According to r2SCAN, Ca2Pt6B3 [P-6m2, #187] has a mean atomic volume of 14.8 Å^3/atom. At the r2SCAN level, ScAuSi [P-6m2, #187] shows a shear modulus μ of 74 GPa and a modulus of elasticity in tension of 185 GPa. According to r2SCAN+U, CuNiO2 [C2, #5] has a spin polarisation of the current along its most favourable direction of 0.0 %, a maximum altermagnetic splitting ΔE_max of 0.00 eV, an average altermagnetic spin splitting of 0.000 eV and an E(lowest non-altermagnetic order) − E(lowest altermagnetic order) of -2.1 meV per magnetic atom. At the r2SCAN level, CsMnP [P4/nmm, #129] shows a theoretical density of 4.39 g cm⁻³, a signed distance to the hull of all other phases (positive above) of -102 meV per atom and an E_coh of 3.10 eV per atom.